According to DFT-PBEsol, Fe5Ni6Al in Immm has a V/N of 10.9 Å³/atom.
At the PET-MAD-S 1.6 (machine-learned potential) level, K3P2PbRb in R3m, No. 160 shows a V/N of 39.0 Å³/atom.
According to DFT-PBEsol, Al2MnNi3 in P4/mmm, No. 123 has a K_0 of 171 GPa.
At the r2SCAN+rVV10 level, SbSeSi2Te2 in Pm, No. 6 shows a mean first-shell distance ⟨R⟩ for the Si site of 2.681 Å.